Computed values

| compound | symmetry | method | ε$_{1}$ at 633 nm | imaginary permittivity ε″ at 633 nm |
|---|---|---|---|---|
| Ca$_{5}$MgGa$_{4}$ | P4/mmm | r²SCAN | -9.6 | 9.1 |
| SrMg$_{2}$ | Fd-3m | r²SCAN | -13 | 6.0 |
| Ba8Au2In3 | Cmmm | r²SCAN | -3.6 | 13 |
| SrAu2Zn3 | C2/m | r²SCAN | -14 | 14 |